Simulation summary

At the r2SCAN level, monoclinic Ti$_4$Co$_2$Zn$_5$ [No. 10] shows a plasma frequency of 2.49 eV, an rms Fermi velocity ⟨v_F²⟩^(1/2) of 2.48 ×10⁵ m/s, a product of resistivity and mean free path of 21.3 ×10⁻¹⁶ Ω m², a ħω_p,min of 1.95 eV, a maximum plasma frequency of 3.08 eV and a resistivity–mean free path product along the best axis of 14.2 ×10⁻¹⁶ Ω m².